| Formula | System | Functional | Remark | Result |
|---|---|---|---|---|
| freestanding (101)-oriented tetragonal Hf₀.₅Zr₀.₅O₂ (P42/nmc) thin film with a thickness of 2 cation layers | indexed with a = 3.6 Å, b = 3.6 Å, c = 5.2 Å, alternating Hf/Zr layers, coverage of 4 H₂O per 45 Å² surface cell on each side | HSE06 on r²SCAN+rVV10 geometries | this method missed its lab check; sensitive to the arrangement of H; the k-mesh can miss a band edge | average bulk-referenced IP of the two surfaces 6.67 eV |
| a free-standing (112) film of 8 cation layers cut from tetragonal (P42/nmc) HfO2 | indexed on a 3.6 × 3.6 × 5.2 Å cell, with 3 × (O replaced by NH) on each face per 36 Å² cell | r²SCAN+rVV10 | not checked against measurements; sensitive to the arrangement of H; the k-mesh can miss a band edge | average ionization potential of the two surfaces 4.62 eV; E_vac − E_CBM averaged over both faces 1.00 eV; calculated bandgap energy (counting any surface states) 3.6 eV |